HSE06 run on CaRuCoAs2 (100) surface in I-4m2, 7.9 Å slab finished: average DOS within approximately ±0.2 eV of the Fermi level = 0.399 states/eV per atom
PBEsol run on PdPtGe (11-20) surface in P3m1, 4.1 Å slab (remark: doubtful) finished: average DOS within approximately ±0.2 eV of the Fermi level = 0.595 states/eV per atom
PBEsol run on ZrTiAs, (100) film, about 8 Å thick, with V for the outermost Ti finished: average DOS within approximately ±0.2 eV of the Fermi level = 0.884 states/eV per atom, spin polarization near EF = -8.16 %, maximum spin magnetic moment on a single atom = 1.603 μB
optB86b-vdW run on L12 VPd3 finished: average DOS within approximately ±0.2 eV of the Fermi level = 1.211 states/eV per atom, mean carrier speed at the Fermi energy = 2.108 10⁵ m/s, spin polarization near EF = 88.17 %, maximum spin magnetic moment on a single atom = 1.332 μB
HSE06 run on Sc5HfZn6 (010) surface in Cmmm, 14.0 Å slab finished: average DOS within approximately ±0.2 eV of the Fermi level = 0.722 states/eV per atom
r2SCAN run on VPt3, (001)-oriented slab, film thickness ca. 9 Å, {0001} surface in the underlying hexagonal setting (remark: doubtful) finished: average DOS within approximately ±0.2 eV of the Fermi level = 0.889 states/eV per atom, spin polarization near EF = 20.30 %, maximum spin magnetic moment on a single atom = 1.599 μB
BEEF-vdW run on ScTiNi2 (110) surface in P4/mmm, 4.3 Å slab finished: average DOS within approximately ±0.2 eV of the Fermi level = 1.127 states/eV per atom
r2SCAN+SOC run on TaMo (110) surface in Pmmm, 11.7 Å slab finished: average DOS within approximately ±0.2 eV of the Fermi level = 0.705 states/eV per atom
HSE06 run on Ti4Nb4Ir (100) surface in I4/mmm, 9.6 Å slab finished: average DOS within approximately ±0.2 eV of the Fermi level = 0.683 states/eV per atom
r2SCAN run on Fe3In in P6_3/mmc finished: average DOS within approximately ±0.2 eV of the Fermi level = 0.503 states/eV per atom, spin polarization near EF = -38.10 %, maximum spin magnetic moment on a single atom = 2.725 μB
r2SCAN+D3(BJ) run on BaIr2Sn2 (010) surface in Fddd, 11.5 Å slab finished: average DOS within approximately ±0.2 eV of the Fermi level = 0.465 states/eV per atom
r2SCAN+D3(BJ) run on HfZrGe2 (010) surface in Pmc2_1, 5.3 Å slab finished: average DOS within approximately ±0.2 eV of the Fermi level = 1.070 states/eV per atom
HSE06 run on MnPSe4 in C2/m finished: average DOS within approximately ±0.2 eV of the Fermi level = 0.260 states/eV per atom, spin polarization near EF = -4.45 %, maximum spin magnetic moment on a single atom = 3.545 μB
HSEsol run on Ta7Cr6 (10-11) surface in R-3m, 4.2 Å slab finished: average DOS within approximately ±0.2 eV of the Fermi level = 0.846 states/eV per atom
r2SCAN+SOC run on Au6AgSn8 in R-3, (0001) surface, 12.5 Å film finished: average DOS within approximately ±0.2 eV of the Fermi level = 0.438 states/eV per atom
r2SCAN+rVV10 run on CoNiCu3Al5 (110) surface in P4mm, 6.2 Å slab (remark: doubtful) finished: average DOS within approximately ±0.2 eV of the Fermi level = 0.295 states/eV per atom, spin polarization near EF = -4.74 %
HSE06 run on Rh2AgZn3 (010) surface in Cmmm, 6.3 Å slab finished: average DOS within approximately ±0.2 eV of the Fermi level = 0.215 states/eV per atom
TM run on HfNiAuAl (10-10) surface in P-3m1, 11.0 Å slab finished: average DOS within approximately ±0.2 eV of the Fermi level = 0.631 states/eV per atom
r2SCAN run on V5Ge (010) surface in Cmmm, 18.4 Å slab finished: average DOS within approximately ±0.2 eV of the Fermi level = 0.931 states/eV per atom
r2SCAN run on LuPdAl in P-62m, (10-10) surface, 6.2 Å film (remark: doubtful) finished: average DOS within approximately ±0.2 eV of the Fermi level = 0.893 states/eV per atom
LDA run on Hf2PtAu (010) surface in P2_1/m, 8.7 Å slab finished: average DOS within approximately ±0.2 eV of the Fermi level = 0.815 states/eV per atom
HISS run on Mo5Ag (100) surface in P2/m, 8.0 Å slab finished: average DOS within approximately ±0.2 eV of the Fermi level = 0.479 states/eV per atom
HSE12 run on Al8Si (101) surface in I4/mmm, 14.4 Å slab (remark: doubtful) finished: average DOS within approximately ±0.2 eV of the Fermi level = 0.373 states/eV per atom
LDA run on LaPd2Ga in P6_3/mmc finished: average DOS within approximately ±0.2 eV of the Fermi level = 0.532 states/eV per atom
r2SCAN run on Ag2Cu5 (11-20) surface in R-3m, 4.0 Å slab (remark: doubtful) finished: average DOS within approximately ±0.2 eV of the Fermi level = 0.257 states/eV per atom
PBEsol run on Mn2FeGe, (110)-oriented slab, thickness ~8 Å, Re replacing the outermost Mn atoms (remark: doubtful) finished: average DOS within approximately ±0.2 eV of the Fermi level = 0.736 states/eV per atom, spin polarization near EF = 29.09 %, maximum spin magnetic moment on a single atom = 2.369 μB
PBEsol run on Mg5Rh4In in P4/mmm finished: average DOS within approximately ±0.2 eV of the Fermi level = 0.520 states/eV per atom, Voigt–Reuss–Hill shear modulus = 50.89 GPa, E_VRH = 128.7 GPa, elastic stiffness coefficient c11 = 162.4 GPa, elastic stiffness coefficient c12 = 70.34 GPa, elastic stiffness coefficient c13 = 67.39 GPa
optB88-vdW run on ZrNb3Al2C2 in P3m1 finished: average DOS within approximately ±0.2 eV of the Fermi level = 0.401 states/eV per atom
N12 run on CaPd2InGa, (100)-oriented slab, thickness ≈ 9 Å, indices referred to the ordered cell, Si substituted for the outermost Ga finished: average DOS within approximately ±0.2 eV of the Fermi level = 0.533 states/eV per atom
optPBE-vdW run on PdAuAg4 in C2/m, (010) surface, 8.1 Å film finished: average DOS within approximately ±0.2 eV of the Fermi level = 0.274 states/eV per atom
HSE06 run on BaPtGa3 (100) surface in I4mm, 6.7 Å slab finished: average DOS within approximately ±0.2 eV of the Fermi level = 0.556 states/eV per atom
LDA run on Ca5Pd4Ag (110) surface in P4/mmm, 9.9 Å slab finished: average DOS within approximately ±0.2 eV of the Fermi level = 0.368 states/eV per atom